{"formula": "V2Co", "sg": "I4/mcm", "xc": "LDA", "DOS near EF (about ±0.2 eV) [states/eV per atom]": 1.064}
{"formula": "B4 MgSe", "case": "(11-20) plane strained biaxially by -0.75%", "xc": "r²SCAN", "lowest zone-center optical phonon frequency (negative if imaginary) [cm-1]": 59.48, "mean electronic dielectric constant ε∞": 4.239, "zero-frequency electronic refractive index (directional average)": 2.059, "experiment": "unstrained MgSe (rock salt, Fm-3m): refractive index 2.44 (at 589 nm); unstrained MgSe (rock-salt, Fm-3m): electronic permittivity 5.95"}
{"formula": "Pd2Cu3In3", "sg": "P-62m", "xc": "r²SCAN", "E_form [eV per atom]": -0.19}
{"formula": "Bi2Sb2SSeTe4", "sg": "Cm", "case": "ε_[001] = -2%, uniaxial", "xc": "rVV10", "lowest zone-center optical phonon frequency (negative if imaginary) [cm-1]": 29.87}
{"formula": "Ta2PdRh3Al2", "sg": "I4mm", "xc": "PET-OMAD-S (machine-learned potential)", "E_form [eV per atom]": -0.76}
{"formula": "Hf2GaBi3", "sg": "P-4m2", "xc": "HSE06", "remark": "without LO-TO splitting", "highest phonon wavenumber at q = 0 (without LO–TO splitting) [cm-1]": 172}
{"formula": "ordered Mg0.25Zn0.75Te", "sg": "P3m1", "xc": "PET-OMat-S (machine-learned potential)", "lowest zone-center optical phonon frequency (negative if imaginary) [cm-1]": 29.95}
{"formula": "VW2", "sg": "I4/mmm", "xc": "GGA-PBEsol", "DOS near EF (about ±0.2 eV) [states/eV per atom]": 0.440, "avg. Fermi velocity vF [10⁵ m/s]": 7.018}
{"formula": "SnBi4Se7", "sg": "P-3m1", "xc": "HSE06", "electron effective mass m* [m₀]": 0.16}
{"formula": "Cu3TaS3Te", "sg": "R3m", "xc": "LDA", "θD^el [K]": 273.4}
{"formula": "CaPbHf2O6", "sg": "Imm2", "case": "(100) plane strained biaxially by +3%", "xc": "GGA-PBEsol", "atomic volume [Å³/atom]": 13.7}
{"formula": "Hg2Zn3S2Se3", "sg": "R3m", "xc": "r²SCAN", "cell parameter a [Å]": 4.056, "c-axis lattice parameter [Å]": 50.47, "ρ [g/cm3]": 6.225, "mean nearest-neighbor separation [Å]": 2.445}
{"formula": "Ga4PAs2Sb", "sg": "P-4m2", "xc": "optB88-vdW", "atomic volume [Å³/atom]": 24.4}
{"formula": "NbNi4Al5", "sg": "P4/mmm", "xc": "r²SCAN", "resistivity ρ at 300 K [micro-ohm cm]": 12.1}
{"formula": "LiRh2In", "sg": "Fm-3m", "xc": "PET-OMat-S (machine-learned potential)", "atomic volume [Å³/atom]": 15.2}
{"formula": "Zr3In2Zn", "sg": "P4/mmm", "xc": "PET-OMat-S (machine-learned potential)", "lowest zone-center optical phonon frequency (negative if imaginary) [cm-1]": 69.47}
{"formula": "TiIr2Ga", "sg": "I4/mmm", "xc": "MACE-MPA-0 (machine-learned potential)", "E_form [eV per atom]": -0.77}
{"formula": "LaYAg2", "sg": "Amm2", "xc": "GGA-PBEsol", "lowest zone-center optical phonon frequency (negative if imaginary) [cm-1]": 74.75, "λe-ph": 0.637, "300 K electron mean free path [nm]": 2.860}
{"formula": "La2Al2Se", "sg": "R-3m", "xc": "r²SCAN", "ρ0 × λ (∥ c) [10⁻¹⁶ Ω m²]": 30.82}
{"formula": "MgZrCu", "sg": "P4/nmm", "case": "in the unit cell of MgZrAg", "xc": "r²SCAN", "phonon-limited basal-plane resistivity at 300 K [micro-ohm cm]": 16.79, "phonon-limited resistivity along the c axis at 300 K [micro-ohm cm]": 24.10, "λe-ph": 0.292, "300 K electron mean free path [nm]": 9.976}
{"formula": "ordered Sn0.25Si0.75", "sg": "Pmn21", "case": "in the unit cell of GeSi3", "xc": "mTASK", "theoretical Eg (direct) [eV]": 0.546}
{"formula": "ScSnSbTe4", "sg": "R3m", "xc": "DD-PBE0", "theoretical band gap [eV]": 0.53}
{"formula": "ordered PdIn0.5Ga0.5", "sg": "P4/mmm", "xc": "GGA-PBEsol", "remark": "doubtful", "DOS near EF (about ±0.2 eV) [states/eV per atom]": 0.417, "avg. Fermi velocity vF [10⁵ m/s]": 6.678, "ħω_p,c [eV]": 6.644}
{"formula": "SrTiSb", "sg": "I4/mmm", "case": "(110) plane strained biaxially by -0.5%", "xc": "MACE-MPA-0 (machine-learned potential)", "atomic volume [Å³/atom]": 27.4}